Simulation summary

Crystal, Space group, Method, Remark, Mean electron mass [m_e]
Ag6SO6, R-3, r2SCAN, doubtful: the gap is so narrow that the bands may be inverted, 0.95